{"compound": "unsupported 8-cation-layer (101) slab cleaved from ferroelectric o-HfO2 (Pca21)", "system": "polar axis c, positive face has 1 O swapped out for N and negative face gains an equal number of H⁺ per 36 Å² cell", "method": "PBEsol on r2SCAN+rVV10 geometries", "remark": "not checked against measurements; sensitive to the arrangement of H", "vacuum level difference between the polar faces (positive minus negative) [eV]": 0.71}
{"compound": "unsupported 8-cation-layer (101) slab cleaved from ferroelectric o-ZrO2 (Pca21)", "system": "polar axis along c, 3 H2O adsorbed on each surface and 1 H⁺ transferred from the positive to the negative surface per 37 Å² cell", "method": "r2SCAN on r2SCAN+rVV10 geometries", "remark": "not checked against measurements; sensitive to the arrangement of H", "vacuum level difference between the polar faces (positive minus negative) [eV]": -0.25}
{"compound": "unsupported 8-cation-layer (111) slab cleaved from ferroelectric o-Hf0.5Zr0.5O2 (Pca21)", "system": "polarization along the c axis, alternating Hf/Zr layers, per 45 Å² surface cell: 4 adsorbed H2O per side, 1 H⁺ moved from the positive to the negative side", "method": "r2SCAN on r2SCAN+rVV10 geometries", "remark": "not checked against measurements; some molecules are loosely bound and turn easily; sensitive to the arrangement of H", "vacuum level difference between the polar faces (positive minus negative) [eV]": 1.26}